We ran r²SCAN on LiCu2BP2O8(OH)2 (space group No. 15) and found that its effective electron mass in the c direction is 3.9 m₀, its electron effective mass me* along the b direction is 26 m₀ and its electron mass parallel to the a-axis is 34 m₀.
We ran r2SCAN+rVV10 on C11H8Br2 (space group No. 4) and found that its conduction-band effective mass at 20° from [101] is 2.7 m₀, its conduction-band effective mass at 14° from [10−1] is 3.1 m₀ and its electron effective mass me* along the b direction is 6.5 m₀.
When Li3Fe2RhO6 (space group No. 12) is calculated with r2SCAN+U, the electron effective mass me* along the b direction is 9.7 m₀ and the electron mass parallel to the a-axis is 9.8 m₀.
When Li4PmTm3Te8 (space group No. 166) is calculated with r2SCAN+rVV10, the electron effective mass in the ab plane is 0.39 m₀ and the effective electron mass in the c direction is 0.54 m₀.
When C8H6F3IO6S (space group No. 2) is calculated with r2SCAN+rVV10, the electron mass parallel to the a-axis is 1.3 m₀ and the effective electron mass at 5° to the ab-plane normal is 12 m₀.
We ran r²SCAN on Na2LiAs (space group No. 194) and found that its electron effective mass in the ab plane is 0.18 m₀ and its effective electron mass in the c direction is 0.13 m₀.
When LaCmO2Br2 (space group No. 99) is calculated with r2SCAN+rVV10, the electron effective mass in the ab plane is 0.92 m₀ and the effective electron mass in the c direction is 2.3 m₀.
When WO2F2 (space group No. 26) is calculated with r2SCAN+rVV10, the effective electron mass in the c direction is 0.39 m₀ and the electron effective mass me* along the b direction is 1.1 m₀.
When CsAsS (space group No. 12) is calculated with r2SCAN+rVV10, the electron effective mass me* along the b direction is 0.15 m₀, the conduction-band effective mass at 4° from [101] is 0.79 m₀ and the conduction-band effective mass at 23° from [10−1] is 4.0 m₀.
We ran r²SCAN on LaMoO4F (space group No. 12) and found that its electron effective mass at 14° from the a axis is 1.5 m₀, its electron effective mass me* along the b direction is 1.6 m₀ and its effective electron mass at 14° to the ab-plane normal is 2.0 m₀.
When Rb2HI (space group No. 166) is calculated with r2SCAN+rVV10, the electron effective mass in the ab plane is 0.61 m₀ and the effective electron mass in the c direction is 0.36 m₀.
When Ba2FeO3Br (space group P4/nmm) is calculated with r2SCAN+U+rVV10, the electron effective mass in the ab plane is 26 m₀.
We ran r2SCAN+rVV10 on Ag2PbMgCl6 (space group No. 146) and found that its electron effective mass in the ab plane is 0.82 m₀ and its effective electron mass in the c direction is 10 m₀.
When Mg4SnSe6 (space group No. 9) is calculated with r2SCAN+rVV10, the electron effective mass me* along the b direction is 0.28 m₀, the effective electron mass at 3° to the ab-plane normal is 0.30 m₀ and the electron effective mass at 3° from the a axis is 0.37 m₀.
When Ba2ZnSnSe5 (space group No. 36) is calculated with r2SCAN+rVV10, the electron mass parallel to the a-axis is 0.22 m₀, the effective electron mass in the c direction is 0.26 m₀ and the electron effective mass me* along the b direction is 0.27 m₀.
We ran r2SCAN+rVV10 on C10H10Cl2N2O2 (space group No. 4) and found that its electron mass parallel to the a-axis is 4.2 m₀ and its electron effective mass me* along the b direction is 15 m₀.
When ZnTeO4 (space group C2/c) is calculated with r²SCAN, the me* at 19° from c is 0.29 m₀, the electron effective mass me* along the b direction is 0.33 m₀ and the effective mass of electrons at an angle of 19° to the normal of the (100) plane is 0.52 m₀.
When C22H18Cr2HgO10 (space group P-1) is calculated with r2SCAN+rVV10, the me* at 3° from c is 3.8 m₀, the electron effective mass m* along a direction tilted 9° from the reciprocal axis b* is 13 m₀ and the electron effective mass at 15° from the a axis is 33 m₀.
When HgGa2Te2S2 (space group No. 5) is calculated with r2SCAN+rVV10, the electron effective mass at 6° from the a axis is 0.18 m₀, the effective electron mass at 6° to the ab-plane normal is 0.25 m₀ and the electron effective mass me* along the b direction is 0.26 m₀.
When C12H15ClN2O2S (space group P-1) is calculated with r2SCAN+rVV10, the electron effective mass at 7° from the a axis is 4.5 m₀, the conduction-band effective mass at 10° from [01−1] is 7.2 m₀ and the conduction-band effective mass at 9° from [1−1−1] is 19 m₀.
We ran r2SCAN+rVV10 on C30H24CuN6O10S2 (space group No. 2) and found that its electron effective mass at 10° from the a axis is 36 m₀.
We ran r2SCAN+U on Li4FeNbTe2O12 (space group No. 1) and found that its me* at 25° from b is 0.93 m₀, its conduction-band effective mass at 27° from [1−11] is 1.0 m₀ and its conduction-band effective mass at 16° from [10−1] is 1.1 m₀.
We ran r2SCAN+rVV10 on C24H42Br2N2S2Si2 (space group No. 2) and found that its conduction-band effective mass at 9° from [110] is 4.5 m₀ and its conduction-band effective mass at 13° from [1−10] is 17 m₀.
When C10H10CuN2O4 (space group P-1) is calculated with r2SCAN+rVV10, the electron effective mass at 4° from the a axis is 37 m₀.
We ran r²SCAN on K3Np(PO4)2 (space group No. 11) and found that its electron effective mass me* along the b direction is 8.7 m₀.
We ran r²SCAN on AgBSe2 (space group No. 15) and found that its me* at 7° from c is 0.28 m₀, its effective mass of electrons at an angle of 7° to the normal of the (100) plane is 0.67 m₀ and its electron effective mass me* along the b direction is 0.75 m₀.
We ran r2SCAN+rVV10 on Cs2Sn2Se3 (space group P-1) and found that its effective electron mass at 19° to the ab-plane normal is 0.38 m₀, its me* at 21° from b is 0.85 m₀ and its effective mass of electrons at an angle of 14° to the normal of the (100) plane is 1.3 m₀.
When K3RhO3 (space group P-1) is calculated with r²SCAN, the conduction-band effective mass at 6° from [1−1−1] is 1.4 m₀, the conduction-band effective mass at 13° from [110] is 8.5 m₀ and the conduction-band effective mass at 18° from [1−11] is 15 m₀.
We ran r2SCAN+U on Ba2FeNbO6 (space group No. 194) and found that its electron effective mass in the ab plane is 1.6 m₀ and its effective electron mass in the c direction is 2.4 m₀.
We ran r²SCAN on BaIrF6 (space group No. 148) and found that its electron effective mass in the ab plane is 10 m₀ and its effective electron mass in the c direction is 7.4 m₀.
We ran r²SCAN on HoHS (space group No. 187) and found that its electron effective mass in the ab plane is 0.25 m₀ and its effective electron mass in the c direction is 0.53 m₀.
When La3CoAlS7 (space group No. 173) is calculated with r²SCAN, the effective electron mass in the c direction is 17 m₀.